DFT results

Within r2SCAN, P at the Σ5 (210)[001] symmetric tilt grain boundary in bcc Mo (1.13 solute atoms per nm²) (remark: this method missed its lab check) is found to have a segregation energy from its most stable site in bulk Mo (negative if bound) (most stable site) of -2.47 eV.